BeLi2Cl4 (Pnma, No. 62) was studied in r²SCAN, where its highest lattice vibrational frequency equals 641 cm⁻¹, its zone-center wavenumber ν_LO of the highest longitudinal mode equals 641 cm⁻¹, its mean phonon frequency equals 235 cm⁻¹, its Debye temperature from the mean phonon frequency equals 450 K, its largest gap in the phonon spectrum equals 126 cm⁻¹ and its ZPVE equals 43.6 meV/atom. Na2BaSi2O6 (P21) was studied in r²SCAN, where its highest lattice vibrational frequency equals 1099 cm⁻¹, its zone-center wavenumber ν_LO of the highest longitudinal mode equals 1099 cm⁻¹, its mean phonon frequency equals 408 cm⁻¹, its Debye temperature from the mean phonon frequency equals 783 K, its largest gap in the phonon spectrum equals 137 cm⁻¹ and its ZPVE equals 75.9 meV/atom. CuCsO2 (Cmcm, No. 63) was studied in r²SCAN, where its highest lattice vibrational frequency equals 710 cm⁻¹, its zone-center wavenumber ν_LO of the highest longitudinal mode equals 710 cm⁻¹, its mean phonon frequency equals 294 cm⁻¹, its Debye temperature from the mean phonon frequency equals 565 K, its largest gap in the phonon spectrum equals 100 cm⁻¹ and its ZPVE equals 54.8 meV/atom. Within r²SCAN, Zr5Sb3S (P63/mcm) is found to have a highest lattice vibrational frequency of 408 cm⁻¹, a mean phonon frequency of 159 cm⁻¹, a Debye temperature from the mean phonon frequency of 305 K, a largest gap in the phonon spectrum of 25 cm⁻¹, a ZPVE of 29.6 meV/atom and a constant-volume specific heat capacity at 298 K of 0.249 J g⁻¹ K⁻¹. NdKTe2 (R-3m, No. 166) was studied in r2SCAN+rVV10, where its highest lattice vibrational frequency equals 169 cm⁻¹, its zone-center wavenumber ν_LO of the highest longitudinal mode equals 169 cm⁻¹, its mean phonon frequency equals 99 cm⁻¹, its Debye temperature from the mean phonon frequency equals 189 K, its largest gap in the phonon spectrum equals 0 cm⁻¹ and its ZPVE equals 18.4 meV/atom. Within r²SCAN, Sr2SnO(PO4)2 (C2/c) is found to have a highest lattice vibrational frequency of 1177 cm⁻¹, a zone-center wavenumber ν_LO of the highest longitudinal mode of 1177 cm⁻¹, a mean phonon frequency of 443 cm⁻¹, a Debye temperature from the mean phonon frequency of 850 K, a largest gap in the phonon spectrum of 108 cm⁻¹ and a ZPVE of 82.4 meV/atom. BiMoO4F (C2/m) was studied in r²SCAN, where its highest lattice vibrational frequency equals 980 cm⁻¹, its zone-center wavenumber ν_LO of the highest longitudinal mode equals 980 cm⁻¹, its mean phonon frequency equals 320 cm⁻¹, its Debye temperature from the mean phonon frequency equals 613 K, its largest gap in the phonon spectrum equals 309 cm⁻¹ and its ZPVE equals 59.5 meV/atom. Within r²SCAN, RbNF6 (R-3, No. 148) is found to have a highest lattice vibrational frequency of 791 cm⁻¹, a zone-center wavenumber ν_LO of the highest longitudinal mode of 791 cm⁻¹, a mean phonon frequency of 315 cm⁻¹, a Debye temperature from the mean phonon frequency of 605 K, a largest gap in the phonon spectrum of 120 cm⁻¹ and a ZPVE of 58.6 meV/atom. Within r²SCAN, topaz-type Al2GeO4F2 is found to have a highest lattice vibrational frequency of 916 cm⁻¹, a zone-center wavenumber ν_LO of the highest longitudinal mode of 916 cm⁻¹, a mean phonon frequency of 453 cm⁻¹, a Debye temperature from the mean phonon frequency of 869 K, a largest gap in the phonon spectrum of 30 cm⁻¹ and a ZPVE of 84.2 meV/atom. Within r²SCAN, Sn3NiBa (I4mm, No. 107) is found to have a highest lattice vibrational frequency of 198 cm⁻¹, a mean phonon frequency of 113 cm⁻¹, a Debye temperature from the mean phonon frequency of 217 K, a largest gap in the phonon spectrum of 10 cm⁻¹, a ZPVE of 21.0 meV/atom and a constant-volume specific heat capacity at 298 K of 0.220 J g⁻¹ K⁻¹. Within r²SCAN, AlIrRuTi (F-43m, No. 216) is found to have a highest lattice vibrational frequency of 428 cm⁻¹, a zone-center wavenumber ν_LO of the highest longitudinal mode of 347 cm⁻¹, a mean phonon frequency of 235 cm⁻¹, a Debye temperature from the mean phonon frequency of 450 K, a largest gap in the phonon spectrum of 20 cm⁻¹ and a ZPVE of 43.7 meV/atom. Within r²SCAN, Ga2Ca3P4 (C2/c, No. 15) is found to have a highest lattice vibrational frequency of 386 cm⁻¹, a zone-center wavenumber ν_LO of the highest longitudinal mode of 386 cm⁻¹, a mean phonon frequency of 204 cm⁻¹, a Debye temperature from the mean phonon frequency of 391 K, a largest gap in the phonon spectrum of 0 cm⁻¹ and a ZPVE of 37.9 meV/atom.